DFT results

RbHf7Nb2N10 (R-3m) was studied in r2SCAN, where its net magnetic moment μ equals 0.00 Bohr magnetons per atom.
ErNi6Pt24Pb (P4/mmm) was studied in r2SCAN (remark: 4f moments left out; the magnetic order is undecided), where its net magnetic moment μ equals 0.35 Bohr magnetons per atom.
Within r2SCAN, Li7SrCo10Al12 (Amm2, #38) (remark: the magnetic order is undecided) is found to have a net magnetic moment μ of 0.09 Bohr magnetons per atom.
Hg2Mo3I7Cl (P-1) was studied in r2SCAN+rVV10, where its net magnetic moment μ equals 0.00 Bohr magnetons per atom.
CsK2Bi2Ta3O12 (C2/m, #12) was studied in r2SCAN, where its net magnetic moment μ equals 0.00 Bohr magnetons per atom.
Be2SnSiN4 (I-4, #82) was studied in r2SCAN, where its net magnetic moment μ equals 0.00 Bohr magnetons per atom.
Within r2SCAN, orthorhombic zinc silicon nitride is found to have a net magnetic moment μ of 0.00 Bohr magnetons per atom.
Within r2SCAN+rVV10, Ti5Os8Sn3 (Pm-3m, #221) is found to have a net magnetic moment μ of 0.00 Bohr magnetons per atom.
ZrNi6In2Ga4 (P6/mmm, #191) was studied in r2SCAN+rVV10, where its net magnetic moment μ equals 0.04 Bohr magnetons per atom.
tetragonal tin monophosphide was studied in r2SCAN, where its net magnetic moment μ equals 0.00 Bohr magnetons per atom.
Within r2SCAN+rVV10, Cd3GeTe4 (I-42m, #121) is found to have a net magnetic moment μ of 0.00 Bohr magnetons per atom.
Within r2SCAN+rVV10, TlLaTe2 (P63/mmc, #194) is found to have a net magnetic moment μ of 0.00 Bohr magnetons per atom.
Within r2SCAN+rVV10, InSn2Te2Br (Cmcm, #63) is found to have a net magnetic moment μ of 0.00 Bohr magnetons per atom.
cubic germanium monotelluride was studied in r2SCAN+rVV10, where its net magnetic moment μ equals 0.00 Bohr magnetons per atom.
Li2CuVS4 (I-42m) was studied in r2SCAN, where its net magnetic moment μ equals 0.00 Bohr magnetons per atom.
Within r2SCAN+U, Mg4NiO5 (Ama2, #40) is found to have a net magnetic moment μ of 0.00 Bohr magnetons per atom.
Within r2SCAN, Mn2Ni3Sn2 (P-4m2) is found to have a net magnetic moment μ of 1.19 Bohr magnetons per atom.
Within HSEsol, CaSn3O7 (P-1, #2) is found to have a net magnetic moment μ of 0.00 Bohr magnetons per atom.
Within r2SCAN, Ni7Pt (Fm-3m) is found to have a net magnetic moment μ of 0.70 Bohr magnetons per atom.
KHf2Au3Ga3 (P-6m2, #187) was studied in r2SCAN+rVV10, where its net magnetic moment μ equals 0.00 Bohr magnetons per atom.
Within r2SCAN+rVV10, Bi2B3Br3 (I4/mcm) is found to have a net magnetic moment μ of 0.00 Bohr magnetons per atom.
Within r2SCAN, Co13Ir2 (P-1, #2) is found to have a net magnetic moment μ of 1.75 Bohr magnetons per atom.
Ru3Ir (P63/mmc, #194) was studied in r2SCAN, where its net magnetic moment μ equals 0.00 Bohr magnetons per atom.
Within HSE06, K8OSe3 (Pm-3m, #221) is found to have a net magnetic moment μ of 0.00 Bohr magnetons per atom.
Within r2SCAN+rVV10, Pb2InTe2I (Immm, #71) is found to have a net magnetic moment μ of 0.00 Bohr magnetons per atom.
Within r2SCAN, Mg2SeS (Pnma, #62) is found to have a net magnetic moment μ of 0.00 Bohr magnetons per atom.
Within r2SCAN, SrSn2Bi (R-3m, #166) is found to have a net magnetic moment μ of 0.00 Bohr magnetons per atom.
TlZnRhSe3 (R3m, #160) was studied in r2SCAN, where its net magnetic moment μ equals 0.00 Bohr magnetons per atom.
barium hexafluoronickelate(IV) (R-3m, #166) was studied in r2SCAN+U, where its net magnetic moment μ equals 0.00 Bohr magnetons per atom.
Ba2BiVO6 (Cmc21) was studied in r2SCAN, where its net magnetic moment μ equals 0.00 Bohr magnetons per atom.
Within r2SCAN, GeAs2O7 (P-1, #2) is found to have a net magnetic moment μ of 0.00 Bohr magnetons per atom.
Ca15ScSbO3(SeO3)15 (P1, #1) was studied in r2SCANh, where its net magnetic moment μ equals 0.00 Bohr magnetons per atom.